{"compound": "PZT 50/50", "space_group": "#160", "method": "HSE06 hybrid DFT", "calculated direct gap Eg,dir [eV]": 4.281}
{"compound": "HfTi3Si2Ge2", "space_group": "#6", "system": "-3.6% uniaxial strain along [100]", "method": "PET-OMAD-S (machine-learned potential)", "energy relative to the unstrained structure [meV per atom]": 16.26, "axial stress under uniaxial loading (tensile positive) [GPa]": -9.373}
{"compound": "HfTi3O8", "space_group": "#47", "method": "MS2", "calculated bandgap [eV]": 1.8}
{"compound": "TaVC", "space_group": "#164", "method": "MACE-MPA-0 (machine-learned potential)", "Hill shear modulus [GPa]": 112.1, "E_Hill [GPa]": 295.4, "C11 [GPa]": 460.2, "C12 [GPa]": 167.4, "C13 [GPa]": 172.8, "C33 [GPa]": 486.9}
{"compound": "Zr2Se3S", "space_group": "#8", "system": "-0.5% biaxial strain in the (100) plane", "method": "GFN1-xTB (tight binding)", "remark": "doubtful: it relaxed to a cell whose proportions differ from the given one's by over 8%", "energy relative to the unstrained structure [meV per atom]": 0.363, "average in-plane stress (tensile positive) [GPa]": -0.500}
{"compound": "Cu2NiPbS4", "space_group": "I-4", "system": "-0.8% uniaxial strain along [001]", "method": "SevenNet-0 (machine-learned potential)", "volume per atom [A^3/atom]": 20}
{"compound": "TaCoCr", "space_group": "P3m1", "method": "AM05", "magnetic moment [Bohr magnetons per atom]": 1.0}
{"compound": "MgCdZn4O6", "space_group": "P2/m", "system": "-1.6% biaxial strain in the (001) plane", "method": "DFT (PBE)", "energy relative to the unstrained structure [meV per atom]": 5.456, "average in-plane stress (tensile positive) [GPa]": -4.971}